Computed values

transition-state theory on rev-vdW-DF2//r2SCAN+rVV10 (no better than guessing on published processes) run on pristine p(2×2) Si(100) with tilted dimers versus an amorphous Al2O3 surface with a coverage of 7.2 OH per nm², initial uptake of SiHCl3 with no inhibitor, p_precursor = 10 Pa (remark: this method missed its lab check on sticking probabilities; first steps on ideal surfaces, not a film's selectivity; one patch of a glass that a learned potential made; the slab has a lower form; this approach missed its lab check on selectivity) finished: log10 of the ratio of the uptake rate on bare Si to that on Al2O3 at 400 °C = -2.4, log10 of the ratio of the uptake rate on bare Si to that on Al2O3 at 500 °C = -2.1, log10 of the ratio of the uptake rate on bare Si to that on Al2O3 at 600 °C = -2.4